We ran HSE06 (with r2SCAN's spin-orbit coupling added) on LiMg11HgAu5Al6O24 (space group P-1) (gap: HSE06, wavelength: 589, thickness: 500) and found that its bandgap calculated with spin–orbit coupling (SOC) is 2.00 eV and its calculated difference between the minimum direct and fundamental band gaps including spin–orbit coupling is 0.18 eV.

We ran DFT (r2SCAN) on Y2TeI2 (space group No. 166) and found that its 555 nm reflectivity contrast between light polarizations is 29 points.

We ran Boltzmann equation in PET-MAD, on a structure that the potential relaxed and DFT didn't on indium tellurate (space group No. 136) (temperature: 300) and found that its off-diagonal share of the lattice thermal conductivity at room temperature in an MLIP-based BTE calculation is 2.03 %, its 4ph share of the total scattering rate of heat-carrying phonons at room temperature (phonon BTE with an ML potential) is 5.8 %, its MLIP-BTE mean free path Λ50 at 50% thermal conductivity accumulation at room temperature is 60.2 nm, its a-axis lattice thermal conductivity at room temperature (BTE, machine-learned potential) is 18.58 W m⁻¹ K⁻¹, its b-axis lattice thermal conductivity at room temperature (machine-learned interatomic potential, phonon BTE) is 18.58 W m⁻¹ K⁻¹ and its phonon thermal conductivity along the c axis at room temperature from the BTE with an ML potential is 18.54 W m⁻¹ K⁻¹.

We ran DFT (r2SCAN) on Nb11In5O30 (space group No. 160) and found that its E_f is -2.54 eV per atom.

We ran DFT (r2SCAN) on the (111) facet of Ni3CoSi8 (space group No. 221) (spin-unpolarized) and found that its surface energy is 1.30 J/m^2.

When Pt3Ge2 (space group No. 12) is calculated with DFT-PBEsol, the net magnetic moment μ is 0.00 μB/atom.

When Be7Ni (space group No. 225) (spin-orbit: if heavy) is calculated with linear response in r2SCAN, the electron-phonon interaction constant λ is 0.41.

We ran r2SCAN+rVV10 on PbSn3Se4 (space group P21/m) (temperature: 300) and found that its phonon thermal conductivity κph in the direction where it is highest, from the Boltzmann equation with r2SCAN at room temperature is 1.78 W m⁻¹ K⁻¹, its directionally averaged lattice thermal conductivity κl at room temperature for a monoisotopic composition (Peierls–Boltzmann equation, r2SCAN) is 1.16 W m⁻¹ K⁻¹, its four-phonon contribution to the total scattering rate of heat-carrying phonons at room temperature (BTE, r2SCAN) is 12.0 %, its phonon MFP at 50% of cumulative κL at room temperature from the Boltzmann transport equation with r2SCAN is 13.9 nm, its aa component of the lattice thermal conductivity tensor at room temperature (BTE with r2SCAN force constants) is 0.68 W m⁻¹ K⁻¹ and its κ_lat,b (300 K, BTE, r2SCAN) is 1.78 W m⁻¹ K⁻¹.

When PdZn2O3 (space group No. 71) (carriers: electrons) is calculated with HSE06 with spin-orbit coupling where it matters, over all directions, the electron effective mass is 0.45 mₑ.

We ran r2SCAN+rVV10 on galena (lead sulfide) (space group No. 225) and found that its electron effective mass is 0.19 mₑ. In experiments on PbS (Fm-3m), the electron mass is 0.16 m_e (halite).

When NiMgO2 (space group No. 141) (temperature: 300) is calculated with r2SCAN+U (remark: without scattering by spins), the largest eigenvalue of κ_lat (r2SCAN+U, phonon BTE, T = 300 K) is 37.62 W m⁻¹ K⁻¹, the orientation-averaged κph at room temperature with all elements monoisotopic (Boltzmann transport, r2SCAN with a Hubbard U correction) is 38.04 W m⁻¹ K⁻¹, the κL along a at room temperature (BTE, r2SCAN+U) is 37.62 W m⁻¹ K⁻¹, the lattice thermal conductivity along the b axis at room temperature (BTE, r2SCAN+U) is 37.62 W m⁻¹ K⁻¹ and the c-axis lattice thermal conductivity at room temperature from the Boltzmann transport equation with r2SCAN+U is 35.74 W m⁻¹ K⁻¹.

We ran HSEsol on SnHf2BaS6 (space group No. 31) and found that its optical dielectric constant is 7.73, its min. optical phonon freq. (Γ point) is 33 cm-1 and its maximum zone-center phonon frequency with LO-TO splitting is 352 cm-1.

When ZnMgSb2 (space group No. 29) is calculated with hybrid DFT (HSE06), the calculated minimum vertical gap between the valence and conduction bands is 0.68 eV.

When GaCuTeSe (space group No. 9) (temperature: 600, bands: hse06, carriers: holes, doping: 19) is calculated with AMSET without the carriers' screening of phonons (r2SCAN's bands fitted to HSE06's, with spin-orbit coupling), the p-type Seebeck coefficient S (10¹⁹ cm⁻³, 600 K, AMSET) is 373 uV/K, the AMSET-calculated p-type power factor maximized over carrier concentration at 600 K is 25.8 μW/(cm K²), the AMSET best-axis power factor S²σ at optimal hole doping at 600 K is 26.9 μW/(cm K²), the AMSET p-type PF_best/PF_worst at 600 K and the optimal doping for the best axis is 1.1 and the dimensionless figure of merit at 600 K, optimized over hole concentration, for an assumed phonon thermal conductivity is 0.82.

When Co5Mn4Ti3Ge4 (space group No. 160) is calculated with DFT (r2SCAN), the net magnetic moment μ is 0.31 μB/atom.

We ran phonons at Γ and the response to a field (r2SCAN) on zinc monoarsenide (space group No. 14) (temperature: 300, bands: hse06, carriers: electrons, doping: 19) and found that its static dielectric constant εs (AMSET input) is 21.0 and its effective polar-optical-phonon (POP) energy is 20 meV.

When RhTaO4 (space group I41md) is calculated with r2SCAN, Reuss's bound at 300 K, the bulk modulus in the Reuss approximation at room temperature from the r2SCAN meta-GGA is 242.6 GPa.

When TaCuO3 (space group No. 167) (element: Cu) is calculated with r2SCAN+U, harmonic, the lowest optical phonon frequency at Γ from r2SCAN+U (negative if imaginary) is 55 cm-1, the ω_max(Γ) (r2SCAN+U, no LO-TO splitting) is 879 cm-1, the minimum phonon frequency over cell-doubling q-points calculated with r2SCAN+U (negative values indicate imaginary modes) is -14 cm-1, the largest imaginary phonon frequency (r2SCAN+U, reported as negative, 0 if none) is -14 cm-1 and the highest r2SCAN+U phonon frequency is 879 cm-1.

We ran DFT (r2SCAN) on Au3Mg (space group No. 221) and found that its √⟨v_F²⟩ is 12.82 10⁵ m/s, its plasma frequency ωp along a is 8.51 eV, its ħω_p,b is 8.51 eV and its plasma frequency for light polarized along c is 8.51 eV.

We ran r2SCAN+U on AuCu3O2 (space group No. 166) (temperature: 300) and found that its c-axis lattice thermal conductivity at room temperature from the Boltzmann transport equation with r2SCAN+U is 2.02 W m⁻¹ K⁻¹.

We ran Meep, on r2SCAN on Ni2Fe (space group No. 71) and found that its wire-grid extinction ratio (ER) at λ = 193 nm is 11.3 dB and its transmission of the wire grid at 193 nm is 24 %.

When the (110) facet of Be2LiBO4 (space group No. 7) is calculated with DFT (r2SCAN) (remark: may be polar), the surface energy is 1.32 J/m^2.

We ran DFT (r2SCAN) on TiOsSi6 (space group R-3) and found that its net magnetic moment μ is 0.00 μB/atom.

When TiHf3B4N2 (space group No. 187) is calculated with DFT-PBEsol, the mass density is 10.87 g/cm3, the decomposition energy ΔEd (compound minus competing phases) is 43 meV atom⁻¹ and the electronic density of states at the Fermi level N(EF) is 0.22 per eV per atom.